wurtzite GaN alloyed with Sc at 41.7% of the cation sites ((0001) film, ε_xx = ε_yy = -1%, single SQS cell (Ga28Sc20N48), single ferroelectric domain) was studied in LDA (remark: not checked against measurements), where its stiffness matrix element C11 equals 284 GPa, its stiffness matrix element C12 equals 154 GPa, its stiffness matrix element C13 equals 138 GPa, its stiffness matrix element C33 equals 225 GPa and its stiffness matrix element C44 equals 68 GPa.

Within LDA, lanthanum-doped HfO2 in the polar Pca2_1 phase, La on 6.25% of cation sites with compensating V_O on 1.56% of O sites (at zero stress, single quasirandom Hf30La2O63 supercell without domain walls, tensor axes: 1 long axis, 3 along P (P = 0 in fluorite)) (remark: not checked against measurements) is found to have a stiffness matrix element C11 of 390 GPa, a stiffness matrix element C22 of 380 GPa, a stiffness matrix element C33 of 376 GPa, a stiffness matrix element C23 of 133 GPa, a stiffness matrix element C13 of 128 GPa and a stiffness matrix element C12 of 157 GPa.

the polar Pca2₁ phase of HfO2 with 12.5 cat.% Sn (at zero stress, single quasirandom Hf28Sn4O64 supercell without domain walls, tensor axes: 1 long axis, 3 along P (P = 0 in fluorite)) was studied in r2SCAN+rVV10 (remark: not checked against measurements), where its stiffness matrix element C11 equals 335 GPa, its stiffness matrix element C22 equals 405 GPa, its stiffness matrix element C33 equals 390 GPa, its stiffness matrix element C23 equals 124 GPa, its stiffness matrix element C13 equals 81 GPa and its stiffness matrix element C12 equals 131 GPa.

wurtzite GaN with B on 4.17% of the cation sites ((0001) film at -1% biaxial strain, one quasi-random Ga46B2N48 cell, single domain) was studied in PBEsol (remark: not checked against measurements), where its stiffness matrix element C11 equals 371 GPa, its stiffness matrix element C12 equals 145 GPa, its stiffness matrix element C13 equals 99 GPa, its stiffness matrix element C33 equals 413 GPa and its stiffness matrix element C44 equals 93 GPa.

Within LDA, wurtzite ZnO alloyed with Ca at 25% of the cation sites ((0001) film, ε_xx = ε_yy = 0%, single SQS cell (Zn36Ca12O48), single ferroelectric domain) (remark: not checked against measurements) is found to have a stiffness matrix element C11 of 182 GPa, a stiffness matrix element C12 of 121 GPa, a stiffness matrix element C13 of 109 GPa, a stiffness matrix element C33 of 143 GPa and a stiffness matrix element C44 of 35 GPa.

Within r2SCAN+rVV10, polar orthorhombic (Pca21) ZrO2 with Lu on 6.25% of the cation sites and compensating vacancies on 1.56% of the O sites ((001) film at +2% biaxial strain, one quasi-random Zr30Lu2O63 cell, single domain, axis 1 the long one and 3 along the polarization as counted from fluorite) (remark: not checked against measurements) is found to have a stiffness matrix element C11 of 254 GPa, a stiffness matrix element C22 of 350 GPa, a stiffness matrix element C33 of 340 GPa, a stiffness matrix element C23 of 108 GPa, a stiffness matrix element C13 of 76 GPa and a stiffness matrix element C12 of 79 GPa.

wurtzite Zn0.67Mg0.33O doped with Ge (2.08% of cation sites), charge-compensated by cation vacancies (2.08% of cation sites) (fully relaxed, single Zn30Mg16GeO48 SQS, single domain) was studied in r2SCAN (remark: not checked against measurements), where its stiffness matrix element C11 equals 195 GPa, its stiffness matrix element C12 equals 113 GPa, its stiffness matrix element C13 equals 96 GPa, its stiffness matrix element C33 equals 172 GPa and its stiffness matrix element C44 equals 42 GPa.

polar orthorhombic (Pca21) Hf0.5Zr0.5O2 with Pb on 3.12% of the cation sites and compensating vacancies on 1.56% of the O sites (stress-free, one quasi-random Zr16Hf15PbO63 cell, single domain, axis 1 the long one and 3 along the polarization as counted from fluorite) was studied in r2SCAN (remark: not checked against measurements), where its stiffness matrix element C11 equals 351 GPa, its stiffness matrix element C22 equals 372 GPa, its stiffness matrix element C33 equals 373 GPa, its stiffness matrix element C23 equals 120 GPa, its stiffness matrix element C13 equals 100 GPa and its stiffness matrix element C12 equals 130 GPa.